First-principles data

We ran DFT (PBEsol) on the (102) Ge2NiY3 surface (Pnma, orthorhombic) (no spin) and found that its E_surf is 1.34 J m⁻².
We ran r2SCAN+rVV10 on Hg4ZnTe5 (R3m) and found that its ΔE_f is -0.23 eV atom⁻¹.
When BaTiO3 (perovskite, P4mm) is measured, the density is 6.02 g/cm³. When rhombohedral BaTiO3 (R3m) is calculated with r2SCAN meta-GGA, the ρ_calc is 5.94 g/cm^3, the energy above the lowest-energy combination of other phases is -41 meV per atom and the atomisation energy per atom is 6.46 eV atom⁻¹.
We ran r2SCAN meta-GGA on Ti2AlN (P63/mmc) and found that its minimum over directions of the phonon-limited resistivity ρ at 300 K (r2SCAN, with SOC correction if any) is 15.91 micro-ohm cm and its electron–phonon resistivity ρ_e-ph at 300 K times mass density is 77.9 μΩ cm g/cm³.
In the lab, Na5P3O10·6H2O (P-1) shows a density of 2.12 g/cm³. When Na5P3O10·6H2O (P-1, triclinic) is calculated with r2SCAN+rVV10, the ρ_calc is 2.16 g/cm^3, the energy above the lowest-energy combination of other phases is 13 meV per atom and the atomisation energy per atom is 4.26 eV atom⁻¹.
When B2Rh5Sc2Zn (P4/mbm, tetragonal) (gap: HSE06) is calculated with Meep, on r2SCAN+rVV10, the mask's best-focus shift between two pitches is 8.5 nm and the photomask dense-line image contrast is 93.8 %.
When Co2RuSc6 (Immm, orthorhombic) is calculated with r2SCAN meta-GGA (remark: the magnetic order is undecided), the maximum on-site magnetic moment is 0.80 μB, the saturation magnetisation μ_0M_s is 0.01 T, the abs(P(E_F)) is 18 % and the energy advantage of parallel spin alignment over the best alternative arrangement is 1 meV per magnetic atom.
When OSc2 (R-3m, rhombohedral) is calculated with r2SCAN+rVV10, the ρ_calc is 3.80 g/cm^3, the energy above the lowest-energy combination of other phases is 96 meV per atom, the atomisation energy per atom is 5.85 eV atom⁻¹ and the N(E_F) is 0.79 per eV per atom.